First-principles data

Q: What does optB88-vdW//rev-vdW-DF2 give for the reaction Rh(C2H4)2(Cp)* + H* → Rh(C2H4)2* + CpH* on Rh(111) precovered with 12.7 H per nm² (1.57 nm² cell) (remark: the same calculation in rev-vdW-DF2 missed its lab check on clean surfaces' barriers; the barrier may be too high, as the path starts above the reactants' lowest state; only an estimate, as no saddle converged; the clean surface's cell may differ in width; the clean surface's value is doubtful)?
A: The change in transition-state energy from the clean surface, with both energies relative to the gas is 1.52 eV.

Task: estimate the r2SCAN+rVV10//rev-vdW-DF2 result for the reaction CH3CH2I* → CH3CHI* + H* on Ru(0001) precovered with 2.9 TMM per nm² (1.02 nm² cell, tmm: trimethylenemethane) (remark: the same calculation in rev-vdW-DF2 missed its lab check on clean surfaces' barriers; it binds differently on the clean surface; the clean surface's value is doubtful; further bonds break past the saddle).
Answer: change in transition-state energy from the clean surface, with both energies relative to the gas 2.32 eV

Task: estimate the optB88-vdW//rev-vdW-DF2 result for the dissociation of adsorbed N2O into adsorbed N2 and O on Cl-precovered Ir(111) (7.8 Cl atoms per nm²) (1.03 nm² cell) (remark: the same calculation in rev-vdW-DF2 missed its lab check on clean surfaces' barriers; the layer rearranges into a higher form than its reference, and a lower one may exist; the search may have missed a lower arrangement of the layer; it binds differently on the clean surface).
Answer: change in transition-state energy from the clean surface, with both energies relative to the gas 0.74 eV

Q: What does optB88-vdW//rev-vdW-DF2 give for the (CH3)3CN ligand dissociation Mo((CH3)3CN)2Cl2* → Mo((CH3)3CN)Cl2* + (CH3)3CN* on molybdenum(110) at an O precoverage of 11.4 nm⁻² (1.75 nm² cell) (remark: the same calculation in rev-vdW-DF2 missed its lab check on clean surfaces' barriers; the layer has a lower arrangement that the search missed; the layer rearranges into a higher form than its reference, and a lower one may exist; the clean surface was searched harder than the layer)?
A: The change in transition-state energy from the clean surface, with both energies relative to the gas is 3.87 eV.